Crystal & Space group & Functional & Remark & Energy of mixing from ScCuO2 and ScAgO2 in the R-3m structure [meV/atom] \\
\hline
AgCuO$_{4}$Sc$_{2}$ & No. 10 & BLYP & doubtful: it includes the strain energy of another functional's geometry & 15.52 \\